Calculated properties

r²SCAN+D3(BJ) predicts that BaBiLuO6Sr (#216) has a formation energy of -2.7 eV per atom.
r²SCAN predicts that AlIn3N3P (#156) (remark: without LO-TO splitting) has a highest zone-center phonon frequency of 696 cm⁻¹.
PBEsol predicts that B6TaW2 (#166) (under uniaxial strain of -1.5% in the [11-20] direction, other dimensions fixed) has a density of states within about 0.2 eV of the Fermi level of 0.301 states/eV per atom, an energy relative to the unstrained cell of 3.882 meV/atom and a uniaxial stress, positive in tension of -9.721 GPa.
r²SCAN+D3(BJ) predicts that ordered ReS1.25Se0.75 (#156) (at the lattice parameters of W4S5Se3) (remark: doubtful: the cell isn't fully relaxed) has a lowest optical phonon at the zone centre (negative if imaginary) of 14.42 cm⁻¹.
PBEsol gives Cd3S2Se4Zn3 (#156) (-1.6% strain applied along the [1-100] axis) a lowest optical phonon at the zone centre (negative if imaginary) of 24.21 cm⁻¹.
LDA gives BaCaCu2Zn2 (#164) a formation energy of -0.1 eV per atom.
LDA gives CuPtY2 (#38) a volume of 20 Å³ per atom.
r²SCAN predicts that GaSi5 (P-6m2) has a resistivity times mean free path, ρλ (along c) of 6.824 10⁻¹⁶ Ω m².
r²SCAN gives CHf3N3Nb (#221) a density of states within about 0.2 eV of the Fermi level of 0.325 states/eV per atom.
vdW-DF-cx predicts that CuO (P3m1) has a density of states within about 0.4 eV of the Fermi level of 1.110 states/eV per atom.
PBEsol gives CuPdSnZr (#216) a lowest optical phonon at the zone centre (negative if imaginary) of 110.2 cm⁻¹.
WC predicts that ZrIrCoAl (F-43m) (+2.4% biaxial strain in the (001) plane) has a density of states within about 0.2 eV of the Fermi level of 0.378 states/eV per atom, a mean Fermi velocity of 3.577 10⁵ m/s, a spin polarisation near the Fermi level of 64.53 % and a largest spin moment on one atom of 0.968 μB.